{"compound": "reaction Mo((CH3)3CN)2(N(CH3)2)2* → Mo((CH3)3CN)2(CH3NCH2)(N(CH3)2)* + H* on Mo(321) precovered with 7.8 H per nm²", "system": "A = 1.67 nm²", "method": "harmonic transition-state theory on r²SCAN+rVV10//rev-vdW-DF2", "remark": "the same calculation in rev-vdW-DF2 missed its lab check on clean surfaces' barriers; may be too fast, as any rise to the separated fragments isn't counted", "log10 of the forward rate constant in s⁻¹ at 200 °C": 7.2, "log10 of the forward rate constant in s⁻¹ at 300 °C": 8.3, "log10 of the forward rate constant in s⁻¹ at 400 °C": 9.1, "log10 of the reactive sticking coefficient at 300 °C, neglecting site blocking by the layer": 0.0}
{"compound": "Ru(dmbd)(CO)3(ads) → Ru(CO)3(ads) + dmbd(ads) on Ru(10-15)", "system": "dmbd: 2,3-dimethylbutadiene", "method": "harmonic transition-state theory on optB88-vdW//rev-vdW-DF2", "remark": "the same calculation in rev-vdW-DF2 missed its lab check on barriers; it probably has a faster way to split; DFT didn't follow the whole path", "log10 of the forward rate constant in s⁻¹ at 200 °C": 7.6, "log10 of the forward rate constant in s⁻¹ at 300 °C": 8.6, "log10 of the forward rate constant in s⁻¹ at 400 °C": 9.4, "300 °C reverse rate constant per site at unit coverages, log10(k/s⁻¹)": -1.3}